DFT results

[DFT-LDA] trigonal V3CN2 (P-3m1): DOS near EF (about ±0.2 eV) = 0.685 states/eV per atom
[r2SCAN+rVV10] orthorhombic NbWMo2 (Cmm2): DOS near EF (about ±0.2 eV) = 0.443 states/eV per atom, avg. Fermi velocity vF = 7.281 10⁵ m/s
[r2SCAN+SOC] Ge3Sn (P3m1): DOS near EF (about ±0.2 eV) = 0.044 states/eV per atom
[DFT-LDA] PtNi2Cu2Al5 (P3m1), (11-20) surface, 6.0 Å film: DOS near EF (about ±0.2 eV) = 0.461 states/eV per atom
[DFT-LDA] ZrSeTe (P3m1), sheet, 4 layers: DOS near EF (about ±0.2 eV) = 0.236 states/eV per atom
[PW91] tetragonal NbWCr2N2 (P4/nmm), (100) surface, 9.0 Å thick layer (remark: doubtful): DOS near EF (about ±0.2 eV) = 0.679 states/eV per atom
[r²SCAN] tetragonal Sc2Ni2Sn (P4/mbm), (100) surface, 10.5 Å thick layer: DOS near EF (about ±0.2 eV) = 0.496 states/eV per atom
[GGA-PBEsol] monoclinic Ag2CuSn (P2_1/m): DOS near EF (about ±0.2 eV) = 0.251 states/eV per atom
[GGA-PBEsol] NiAs-type IrSn, (10-10) surface, 13.8 Å thick layer: DOS near EF (about ±0.2 eV) = 0.459 states/eV per atom
[PW91] tetragonal SeS (P4/mmm), (001) surface, 16.5 Å thick layer: DOS near EF (about ±0.2 eV) = 0.451 states/eV per atom
[GGA-PBE] orthorhombic ordered Hf0.5Ti0.5Si2 (F222): DOS near EF (about ±0.2 eV) = 0.335 states/eV per atom
[GGA-PBEsol] rhombohedral NiMn (R-3m), (10-10) surface, 3.5 Å thick layer (remark: doubtful): DOS near EF (about ±0.2 eV) = 2.190 states/eV per atom
[r²SCAN] trigonal ZrTe2 (P-3m1): DOS near EF (about ±0.2 eV) = 0.274 states/eV per atom, avg. Fermi velocity vF = 5.133 10⁵ m/s
[r²SCAN] orthorhombic CoTe2 (Pnnm): DOS near EF (about ±0.2 eV) = 0.893 states/eV per atom
[DFT-LDA] CoTi (Pm-3m), (110) surface, 8.3 Å film (remark: doubtful): DOS near EF (about ±0.2 eV) = 0.839 states/eV per atom
[r²SCAN] orthorhombic CaPtGa (Pnma), (010) surface, 6.6 Å thick layer (remark: doubtful): DOS near EF (about ±0.2 eV) = 0.462 states/eV per atom